Computed values

| Formula | Case | Method | Remark | Result |
|---|---|---|---|---|
| amorphous ternary oxide containing indium and gallium in a mole ratio of 1 to 1 | In atom (bonded to 6 O; to 5 O without the defect; 2.46 Å from the defect) at interstitial H (charge +1; as a hydroxyl; nearest metals In at 2.5 Å, In at 2.6 Å, In at 2.7 Å, Ga at 2.8 Å and Ga at 2.8 Å) | LAK on r2SCAN geometries | such values missed their lab check, which had only other elements; a learned potential made the glass; includes a lasting rearrangement of the glass; the sign means little, as η is near 1 | ¹¹⁵In quadrupolar coupling constant C_Q -192 MHz |
| amorphous ternary oxide containing indium and zinc in a mole ratio of 5 to 1 | In atom (bonded to 5 O; 3.71 Å from the defect) at an O vacancy (charge +2; the missing O was bonded to 3 In and 1 Zn; nearest metals Zn at 2.1 Å, In at 2.4 Å, In at 2.5 Å, In at 2.6 Å and In at 3.1 Å) | r²SCAN | such values missed their lab check, which had only other elements; a learned potential made the glass | ¹¹⁵In quadrupolar coupling constant C_Q 205 MHz; electric-field-gradient (EFG) asymmetry η 0.27 |
| amorphous ternary oxide containing indium and zinc in a mole ratio of 2 to 1 | In atom (with a share of the trapped electrons; neighbours O at 2.13, 2.13 and 2.33 Å; H at 2.24 Å; nearest metal In at 2.73 Å; 1.71 Å from the defect) at an O vacancy holding one H (charge -1; as H on metal; the missing O was bonded to 3 In; nearest metals In at 1.7 Å, In at 2.3 Å, In at 2.5 Å, In at 3.0 Å and In at 3.0 Å) | HSE06 on r2SCAN geometries | such values missed their lab check, which had only other elements; a learned potential made the glass; the structure isn't a minimum in HSE06; it may ionize in a larger cell; metals trap two of the electrons, and in HSE06 such forms are almost never as stable as charge +1 | ¹¹⁵In quadrupolar coupling constant C_Q -368 MHz; electric-field-gradient (EFG) asymmetry η 0.50 |
| amorphous ternary oxide containing indium and gallium in a mole ratio of 2 to 1 | In atom (with a share of the trapped electrons; neighbours O at 2.11, 2.12 and 2.15 Å; nearest metal In at 2.75 Å; 1.8 Å from the defect) at an O vacancy (charge 0; the missing O was bonded to 4 In; nearest metals In at 1.8 Å, In at 2.1 Å, In at 2.3 Å, In at 2.7 Å and Ga at 3.7 Å) | r²SCAN | such values missed their lab check, which had only other elements; a learned potential made the glass | ¹¹⁵In quadrupolar coupling constant C_Q 217 MHz; electric-field-gradient (EFG) asymmetry η 0.36 |
| amorphous ternary oxide containing indium and zinc in a mole ratio of 1 to 2 | In atom (bonded to 5 O; to 6 O without the defect; 2.61 Å from the defect) at an O vacancy (charge 0; the missing O was bonded to 2 In and 2 Zn; nearest metals Zn at 2.1 Å, Zn at 2.2 Å, In at 2.3 Å, In at 2.6 Å and Zn at 3.3 Å) | r²SCAN | such values missed their lab check, which had only other elements; a learned potential made the glass | ¹¹⁵In quadrupolar coupling constant C_Q 220 MHz; electric-field-gradient (EFG) asymmetry η 0.29 |
| In-Ga-Zn oxide (amorphous, 5:1:3 metal atomic ratio) | In atom (bonded to 5 O; 3.86 Å from the defect) at an O vacancy (charge +2; the missing O was bonded to 2 In and 1 Ga; nearest metals In at 1.4 Å, In at 2.5 Å, Zn at 2.9 Å, Ga at 3.0 Å and Zn at 3.3 Å) | r²SCAN | such values missed their lab check, which had only other elements; a learned potential made the glass; includes a lasting rearrangement of the glass | ¹¹⁵In quadrupolar coupling constant C_Q 250 MHz; electric-field-gradient (EFG) asymmetry η 0.74 |
| amorphous ternary oxide containing indium and zinc in a mole ratio of 1 to 1 | In atom (bonded to 5 O; 3.21 Å from the defect) at interstitial H (charge -1; as H on metal; nearest metals Zn at 1.6 Å, In at 1.9 Å, Zn at 2.2 Å, In at 3.2 Å and In at 3.2 Å) | LAK on r2SCAN geometries | such values missed their lab check, which had only other elements; a learned potential made the glass; usually not the lowest form at this charge; the sign means little, as η is near 1 | ¹¹⁵In quadrupolar coupling constant C_Q -158 MHz |
| amorphous ternary oxide containing indium and gallium in a mole ratio of 1 to 2 | In atom (bonded to 6 O; 3.35 Å from the defect) at an O vacancy (charge 0; the missing O was bonded to 1 In and 2 Ga; nearest metals Ga at 1.5 Å, In at 1.5 Å, Ga at 2.5 Å, Ga at 3.3 Å and In at 3.4 Å) | HSE06 on r2SCAN geometries | such values missed their lab check, which had only other elements; a learned potential made the glass | ¹¹⁵In quadrupolar coupling constant C_Q 231 MHz |
| In-Ga-Zn oxide (amorphous, 5:1:6 metal atomic ratio) | In atom (bonded to 6 O; 3.68 Å from the defect) at an O vacancy (charge +2; the missing O was bonded to 1 In, 1 Ga and 2 Zn; nearest metals Zn at 1.9 Å, Zn at 2.2 Å, Ga at 2.4 Å, In at 2.6 Å and Zn at 3.1 Å) | r²SCAN | such values missed their lab check, which had only other elements; a learned potential made the glass | ¹¹⁵In quadrupolar coupling constant C_Q 274 MHz; electric-field-gradient (EFG) asymmetry η 0.33 |
| In-Ga-Zn oxide (amorphous, 4:1:1 metal atomic ratio) | In atom (bonded to 6 O; 3.99 Å from the defect) at interstitial H (charge -1; as H on metal; nearest metals In at 1.8 Å, In at 3.1 Å, In at 3.4 Å, In at 3.5 Å and In at 3.5 Å) | LAK on r2SCAN geometries | such values missed their lab check, which had only other elements; a learned potential made the glass; usually not the lowest form at this charge | ¹¹⁵In quadrupolar coupling constant C_Q 223 MHz |
| In-Ga-Zn oxide (amorphous, 10:1:1 metal atomic ratio) | In atom (bonded to 6 O at 2.05 to 2.40 Å), quenched structure 7, no defects | r2SCAN with semicore states | such values missed their lab check, which had only other elements; a learned potential made the glass | ¹¹⁵In quadrupolar coupling constant C_Q -389 MHz |
| In-Ga-Zn oxide (amorphous, 3:1:1 metal atomic ratio) | In atom (bonded to 5 O; to 6 O without the defect; 2.63 Å from the defect) at an O vacancy holding two H (charge +2; as one H on metal and a hydroxyl; the missing O was bonded to 4 In; nearest metals In at 2.1 Å, In at 2.5 Å, In at 2.6 Å, In at 3.1 Å and In at 3.7 Å) | r²SCAN | such values missed their lab check, which had only other elements; a learned potential made the glass | ¹¹⁵In quadrupolar coupling constant C_Q 129 MHz; electric-field-gradient (EFG) asymmetry η 0.38 |
| In-Ga-Zn oxide (amorphous, 3:2:1 metal atomic ratio) | In atom (bonded to 5 O; 2.54 Å from the defect) at an O vacancy (charge +2; the missing O was bonded to 1 In, 1 Ga and 1 Zn; nearest metals Ga at 2.2 Å, In at 2.5 Å, Zn at 2.6 Å, In at 3.1 Å and Ga at 3.5 Å) | r²SCAN | such values missed their lab check, which had only other elements; a learned potential made the glass | ¹¹⁵In quadrupolar coupling constant C_Q -273 MHz; electric-field-gradient (EFG) asymmetry η 0.56 |
| amorphous In-Ga-Zn oxide (In:Ga:Zn = 1:1:4) | In atom (bonded to 6 O; 3.64 Å from the defect) at an O vacancy (charge +2; the missing O was bonded to 1 Ga and 3 Zn; nearest metals Ga at 1.8 Å, Zn at 2.0 Å, Zn at 2.3 Å, Zn at 2.5 Å and Ga at 2.9 Å) | HSE06 on r2SCAN geometries | such values missed their lab check, which had only other elements; a learned potential made the glass | ¹¹⁵In quadrupolar coupling constant C_Q -242 MHz |
| amorphous In-Ga-Zn oxide (In:Ga:Zn = 2:1:3) | In atom (with a share of the trapped electrons; neighbours O at 2.10, 2.10 and 2.38 Å; nearest metal Zn at 2.64 Å; 1.61 Å from the defect) at an O vacancy (charge 0; the missing O was bonded to 2 In and 2 Zn; nearest metals In at 1.6 Å, Zn at 1.8 Å, In at 2.3 Å, Zn at 2.5 Å and Zn at 3.4 Å) | HSE06 on r2SCAN geometries | such values missed their lab check, which had only other elements; a learned potential made the glass; the sign means little, as η is near 1 | ¹¹⁵In quadrupolar coupling constant C_Q -385 MHz; electric-field-gradient (EFG) asymmetry η 0.98 |
| amorphous In-Ga oxide (In:Ga = 1:5) | In atom (bonded to 6 O; 3.82 Å from the defect) at an O vacancy holding one H (charge -1; as H on metal; the missing O was bonded to 1 In and 2 Ga; nearest metals Ga at 1.7 Å, In at 1.9 Å, Ga at 2.1 Å, Ga at 3.1 Å and Ga at 3.6 Å) | HSE06 on r2SCAN geometries | such values missed their lab check, which had only other elements; a learned potential made the glass; metals trap two of the electrons, and in HSE06 such forms are almost never as stable as charge +1; the sign means little, as η is near 1 | ¹¹⁵In quadrupolar coupling constant C_Q -197 MHz |
| amorphous ternary oxide containing indium and gallium in a mole ratio of 3 to 1 | In atom (bonded to 5 O; 2.92 Å from the defect) at interstitial H (charge -1; as a hydroxyl; nearest metals In at 2.3 Å, In at 2.4 Å, In at 2.7 Å, In at 2.9 Å and In at 2.9 Å) | r²SCAN | such values missed their lab check, which had only other elements; a learned potential made the glass; metals trap two of the electrons, and in HSE06 such forms are almost never as stable as charge +1 | ¹¹⁵In quadrupolar coupling constant C_Q 201 MHz; electric-field-gradient (EFG) asymmetry η 0.75 |
| amorphous In2O3 | In atom (bonded to 5 O; to 6 O without the defect; 2.38 Å from the defect) at an O vacancy (charge 0; the missing O was bonded to 4 In; nearest metals In at 1.9 Å, In at 2.0 Å, In at 2.4 Å, In at 2.5 Å and In at 3.6 Å) | HSE06 on r2SCAN geometries | such values missed their lab check, which had only other elements; a learned potential made the glass; it may ionize in a larger cell | ¹¹⁵In quadrupolar coupling constant C_Q 144 MHz |
| In-Ga-Zn oxide (amorphous, 1:1:2 metal atomic ratio) | In atom (with a share of the trapped electrons; neighbours O at 2.07, 2.20, 2.23, 2.35 and 2.40 Å; nearest metal Zn at 3.02 Å; 1.93 Å from the defect) at an O vacancy (charge 0; the missing O was bonded to 2 In, 1 Ga and 1 Zn; nearest metals Ga at 1.6 Å, In at 1.9 Å, Zn at 2.3 Å, In at 2.7 Å and Ga at 3.0 Å) | HSE06 on r2SCAN geometries | such values missed their lab check, which had only other elements; a learned potential made the glass; includes a lasting rearrangement of the glass | ¹¹⁵In quadrupolar coupling constant C_Q 100 MHz; electric-field-gradient (EFG) asymmetry η 0.55 |
| In-Ga-Zn oxide (amorphous, 1:3:2 metal atomic ratio) | In atom (bonded to 5 O; 3.77 Å from the defect) at an O vacancy with one H 3.8 Å away (charge -1; as H on metal; the missing O was bonded to 3 Ga; the metals nearest to the vacant site are Ga at 1.4 Å, In at 2.1 Å, Zn at 2.4 Å, Ga at 3.3 Å and Ga at 3.4 Å) | r²SCAN | such values missed their lab check, which had only other elements; a learned potential made the glass; metals trap two of the electrons, and in HSE06 such forms are almost never as stable as charge +1 | ¹¹⁵In quadrupolar coupling constant C_Q -299 MHz; electric-field-gradient (EFG) asymmetry η 0.48 |
| amorphous In-Ga-Zn oxide (In:Ga:Zn = 1:2:1) | In atom (bonded to 5 O; 3.28 Å from the defect) at an O vacancy (charge 0; the missing O was bonded to 2 In, 1 Ga and 1 Zn; nearest metals Zn at 1.7 Å, In at 2.1 Å, In at 2.1 Å, Ga at 2.5 Å and In at 3.3 Å) | r²SCAN | such values missed their lab check, which had only other elements; a learned potential made the glass | ¹¹⁵In quadrupolar coupling constant C_Q -110 MHz; electric-field-gradient (EFG) asymmetry η 0.48 |
| In-Ga-Zn oxide (amorphous, 1:3:6 metal atomic ratio) | In atom (bonded to 5 O at 2.06 to 2.18 Å), quenched structure 7, no defects | LAK on r2SCAN geometries | such values missed their lab check, which had only other elements; a learned potential made the glass; the sign means little, as η is near 1 | ¹¹⁵In quadrupolar coupling constant C_Q 84 MHz |
| amorphous In-Ga-Zn oxide (In:Ga:Zn = 3:1:2) | In atom (bonded to 5 O; to 6 O without the defect; 2.54 Å from the defect) at an O vacancy holding two H (charge 0; as two H on metals; the missing O was bonded to 4 In; nearest metals In at 2.1 Å, In at 2.2 Å, In at 2.5 Å, In at 2.5 Å and Ga at 3.6 Å) | LAK on r2SCAN geometries | such values missed their lab check, which had only other elements; a learned potential made the glass | ¹¹⁵In quadrupolar coupling constant C_Q 230 MHz |
| amorphous In-Zn oxide (In:Zn = 1:3) | In atom (with a share of the trapped electrons; neighbours O at 2.16, 2.19 and 2.40 Å; H at 2.00 Å; nearest metal In at 2.84 Å; 1.63 Å from the defect) at an O vacancy holding one H (charge -1; as H on metal; the missing O was bonded to 3 In and 1 Zn; nearest metals In at 1.6 Å, In at 2.0 Å, Zn at 2.3 Å, In at 2.7 Å and In at 3.6 Å) | LAK on r2SCAN geometries | such values missed their lab check, which had only other elements; a learned potential made the glass; it may ionize in a larger cell; metals trap two of the electrons, and in HSE06 such forms are almost never as stable as charge +1 | ¹¹⁵In quadrupolar coupling constant C_Q -290 MHz; electric-field-gradient (EFG) asymmetry η 0.83 |